DFT results

At the r2SCAN+rVV10 level, Ba3PdBi2 (Pnma) shows a Ba 5p electron count per atom (filled states) of 6.0, an occupied Ba 5p band center relative to the valence band maximum of -13.88 eV, a Pd 4d electron count per atom (filled states) of 9.6, an occupied Pd 4d band center relative to the valence band maximum of -2.34 eV, a Bi 6s electron count per atom (filled states) of 1.8 and an occupied Bi 6s band center relative to the valence band maximum of -10.09 eV.
At the r2SCAN+U shifted to the HSE06 gap level, Li₂VBr₄ (Cmmm) shows a direct-transition absorption onset at α = 1 × 10⁴ cm⁻¹ of 4.51 eV, a theoretical absorption threshold measured from the band-gap energy of 0.28 eV, a direct-transition absorption onset at α = 10 × 10⁴ cm⁻¹ of 5.68 eV, a direct contribution to the absorption coefficient at 589 nm of 0.00 per μm and an ideal solar cell efficiency for a 0.5 μm thick absorber with direct absorption only of 0.0 %.
At the r2SCAN+rVV10 shifted to the HSE06 gap level, K₂TlIrBr₆ (R3̄) shows a long-wavelength refractive index of 2.05, an ε_inf of 4.22, an index of refraction at 589 nm of 2.17, a birefringence in the long-wavelength limit of 0.048, a birefringence (λ = 589 nm) of 0.060 and a reciprocal dispersive power of 9.3.
According to r2SCAN, HfMnRu₂ (P4/mmm) has a magnetization M of 0.85 μ_B/atom.
At the r2SCAN+rVV10 level, Ba₅Bi₂O₂ (P4/mmm) shows a formation energy of -1.93 eV per atom.
According to r2SCAN, Nb₃Si(PO₄)₆ (R3) has an effective mass of electrons of 3.70 m₀.
According to r2SCAN, YbMg₂FeH₈ (P3̄m1) has a volume of 8.5 Å^3/atom.
According to r2SCAN, Sr2CuAl2 (Immm) has a 400–700 nm absorption cross section per volume of a sphere in water in the small-particle limit of 22 μm²/μm³ and a 700–1350 nm absorption cross section per volume of a sphere in water in the small-particle limit of 5.3 μm²/μm³.
At the r2SCAN level, YCrSe₃ (Pnma) shows an Y 4d electron count per atom (filled states) of 1.8, a Cr 3d electron count per atom (filled states) of 4.8, an occupied Cr 3d band center relative to the valence band maximum of -2.61 eV, a Se 4p electron count per atom (filled states) of 4.7 and an occupied Se 4p band center relative to the valence band maximum of -3.34 eV.
According to r2SCAN, Ni2PtSb (P4/mmm) has an average Bader volume per Ni atom of 11.0 Å^3, an average Bader volume per Pt atom of 17.9 Å^3 and an average Bader volume per Sb atom of 16.1 Å^3.
According to r2SCAN, Ni₄RuGa₅ (P4/mmm) has a volume of 12.3 Å^3/atom.
According to r2SCAN, CaW₂Al₄ (I4/mmm) has a volume of 17.3 Å^3/atom.
At the r2SCAN level, PdPt14Ga (Amm2) shows an average Bader volume per Pd atom of 14.0 Å^3, an average Bader volume per Pt atom of 15.6 Å^3 and an average Bader volume per Ga atom of 10.4 Å^3.
At the r2SCAN level, WNiPt₂ (Pmmm) shows an absorptive part ε2 of the interband dielectric function averaged from 800 to 2500 nm of 38.
At the r2SCAN level, ScHf₃Ni₂ (Pmc2₁) shows an average Bader volume per Sc atom of 11.9 Å^3, an average Bader volume per Hf atom of 16.9 Å^3 and an average Bader volume per Ni atom of 23.3 Å^3.
At the r2SCAN level, Zr₃Fe₈Ga (P3m1) shows an electronic density of states at the Fermi level N(EF) of 0.58 per eV per atom.
At the r2SCAN+rVV10 level, Hg₂SiF₅ (Cm) shows a modulus of rigidity of 6.3 GPa, a Young's modulus E of 17.4 GPa, a Poisson's ratio ν of 0.37, a ρ_calc of 6.27 g/cm³, a bulk modulus (K) of 17.3 GPa and an A^U of 7.0.
According to r2SCAN, CaGe₂F₆ (C2/c) has a formation energy of -2.87 eV per atom.
According to r2SCAN, Mn5Sb4 (P-6m2) has an electronic density of states at the Fermi level N(EF) of 0.59 per eV per atom.
According to r2SCAN, Ti2Se (Pnnm) has a Ti-3d N(EF) per eV per Ti atom of 0.86 and a Se-4p N(EF) per eV per Se atom of 0.051.
At the r2SCAN level, Ti₂Ir (I4/mmm) shows a theoretical E_gap with SO coupling of 0.00 eV.
According to r2SCAN+U, Ca₂NiVO₆ (P2₁/m) has a K0 of 168 GPa.
According to r2SCAN, Ca₂Mg₆Zn₃ (P6̄2m) has a Ca-3d N(EF) per eV per Ca atom of 0.77 and a Zn-3d N(EF) per eV per Zn atom of 0.005.
At the r2SCAN level, SrPdCuGa₂ (P4/nmm) shows an unscreened free-carrier plasma energy ħω_p of 5.10 eV, a lowest bare plasma energy over all polarisations of 4.22 eV, a lowest plasmon frequency of 11.95 eV, a −Re(ε)/Im(ε) at a wavelength of 633 nm of 1.2, an αs (opaque sample) of 29 % and a VLT (10 nm film) of 36 %.
According to r2SCAN, TeSeO4 (Cc) has a Te 5s electron count per atom (filled states) of 1.5, an occupied Te 5s band center relative to the valence band maximum of -8.49 eV, a Te 5p electron count per atom (filled states) of 1.8, an occupied Te 5p band center relative to the valence band maximum of -4.96 eV, a Se 4p electron count per atom (filled states) of 2.1 and an occupied Se 4p band center relative to the valence band maximum of -5.13 eV.
According to r2SCAN, Y5Zn2Se2 (Cmce) has an electronic density of states at the Fermi level N(EF) of 0.69 per eV per atom.
At the r2SCAN+rVV10 level, C₂₉H₂₀CoN₂O₃P (C2) shows a closest H–C contact distance of 1.08 Å, a closest C–O contact distance of 1.14 Å, a closest N–C contact distance of 1.16 Å, a distance between nearest carbon atoms of 1.38 Å, a closest Co–C contact distance of 1.77 Å and a closest C–P contact distance of 1.79 Å.
At the r2SCAN level, Ta₄AuC₂P (P6̄m2) (remark: metallic, and in good metals electrons carry most of the heat) shows an electronic thermal conductivity κe at room temperature estimated using the Wiedemann-Franz law of 23 W/m·K, a B/G of 1.95, a longitudinal sound velocity vL of 5.32 km/s, a shear-wave speed cs of 2.93 km/s, a mean sound speed of 3.27 km/s, a Debye characteristic temperature of 402 K and a κL,min of 1.1 W/m·K.
At the r2SCAN level, HfCrSi (Pnma) shows a K0 of 134 GPa.
According to r2SCAN+rVV10, C₁₁H₁₃BrO (P2₁) has an average Bader volume per C atom of 10.4 Å^3, an average Bader volume per H atom of 6.3 Å^3, an average Bader volume per O atom of 15.1 Å^3 and an average Bader volume per Br atom of 36.9 Å^3.
At the r2SCAN level, CuZn2WO6 (P1) shows a cohesive energy Ec including the spin-orbit interaction of 4.83 eV per atom.
At the r2SCAN level, BaYZn₃GaO₇ (P6₃mc) shows an effective mass of electrons of 0.34 m₀.